First-principles data

With PET-MAD-S 1.6 (machine-learned potential), we obtain for the barium silver bismuth sulfide BaAgBiS₃ (P2₁/m, No. 11) a shear modulus (Hill average) of 21.45 GPa, a Young's modulus (Hill average) of 55.07 GPa, a Poisson's ratio (Hill average) of 0.283, a longitudinal speed of sound in a polycrystal of 3.511 km/s, a transverse speed of sound in a polycrystal of 1.930 km/s and an elastic Debye temperature of 215.0 K. With MACE-MPA-0 (machine-learned potential), we obtain for NaBa₂SbO (P4/mmm, No. 123) a shear modulus (Hill average) of 25.99 GPa, a Young's modulus (Hill average) of 64.24 GPa, an elastic constant C11 of 79.35 GPa, an elastic constant C12 of 22.09 GPa, an elastic constant C13 of 24.65 GPa and an elastic constant C33 of 64.81 GPa. Calculations on In6NP4As (R3) with SevenNet-l3i5+D3(BJ) (machine-learned potential) yield a shear modulus (Hill average) of 26.96 GPa, a Young's modulus (Hill average) of 70.18 GPa, an elastic constant C11 of 96.98 GPa, an elastic constant C12 of 41.63 GPa, an elastic constant C13 of 37.13 GPa and an elastic constant C33 of 105.2 GPa. With MACE-MPA-0 (machine-learned potential), we obtain for ordered LiBa₀.₅Ca₀.₅Sb (P3̄m1, No. 164) a shear modulus (Hill average) of 26.09 GPa, a Young's modulus (Hill average) of 63.00 GPa, an elastic constant C11 of 76.54 GPa, an elastic constant C12 of 15.20 GPa, an elastic constant C13 of 20.95 GPa and an elastic constant C33 of 57.10 GPa. With PET-OMat-S (machine-learned potential), we obtain for Mg2AgAl (P63/mmc) a shear modulus (Hill average) of 33.28 GPa, a Young's modulus (Hill average) of 83.88 GPa, an elastic constant C11 of 118.6 GPa, an elastic constant C12 of 53.25 GPa, an elastic constant C13 of 20.20 GPa and an elastic constant C33 of 106.9 GPa. With DFT-PBEsol, we obtain for CsRbCdBe₂O₄ (Cm, No. 8) a shear modulus (Hill average) of 17.62 GPa, a Young's modulus (Hill average) of 48.24 GPa, a Poisson's ratio (Hill average) of 0.369, a longitudinal speed of sound in a polycrystal of 3.950 km/s and a transverse speed of sound in a polycrystal of 1.799 km/s. Calculations on the vanadium mercury bromide VHgBr₄ (C2/m, No. 12) with HSE06+D3(BJ) (remark: not the ground state) yield a shear modulus (Hill average) of 10.85 GPa, a Young's modulus (Hill average) of 28.60 GPa, a largest spin moment on one atom of 2.691 μB and a Poisson's ratio (Hill average) of 0.318. Calculations on LuFeNO (P4/mmm, No. 123) with PET-OMat-S (machine-learned potential) yield a shear modulus (Hill average) of 94.71 GPa, a Young's modulus (Hill average) of 236.4 GPa, an elastic constant C11 of 262.9 GPa, an elastic constant C12 of 76.06 GPa, an elastic constant C13 of 88.10 GPa and an elastic constant C33 of 409.6 GPa. Calculations on ordered In₂GeTe₀.₅S₀.₅ (I4̄, No. 82) with DFT-PBEsol yield a shear modulus (Hill average) of 19.71 GPa, a Young's modulus (Hill average) of 51.65 GPa, a highest zone-centre vibration of the computed cell of 238.8 cm⁻¹, an energy of mixing from In2GeTe and In2GeS in the I-42d structure of 14.66 meV/atom, a Poisson's ratio (Hill average) of 0.310 and a longitudinal speed of sound in a polycrystal of 3.669 km/s. With MACE-MPA-0 (machine-learned potential), we obtain for ordered Cs₀.₅Rb₀.₅LiSnS₂ (Cm, No. 8) a shear modulus (Hill average) of 4.44 GPa, a Young's modulus (Hill average) of 12.03 GPa, a Poisson's ratio (Hill average) of 0.356, a longitudinal speed of sound in a polycrystal of 2.444 km/s, a transverse speed of sound in a polycrystal of 1.157 km/s and an elastic Debye temperature of 124.8 K. With BEEF-vdW, we obtain for ordered Mg₀.₂₅Hg₀.₅Zn₀.₂₅Te₀.₅S₀.₅ (Fmm2, No. 42) a shear modulus (Hill average) of 13.00 GPa, a Young's modulus (Hill average) of 35.19 GPa, a highest zone-centre vibration of the computed cell of 290.3 cm⁻¹, a Poisson's ratio (Hill average) of 0.354, a longitudinal speed of sound in a polycrystal of 3.179 km/s and a transverse speed of sound in a polycrystal of 1.513 km/s. Calculations on Eu10MgCd (I4/mmm) with MACE-MPA-0 (machine-learned potential) yield a shear modulus (Hill average) of 12.06 GPa, a Young's modulus (Hill average) of 28.50 GPa, an elastic constant C11 of 31.20 GPa, an elastic constant C12 of 5.44 GPa, an elastic constant C13 of 11.32 GPa and an elastic constant C33 of 17.82 GPa.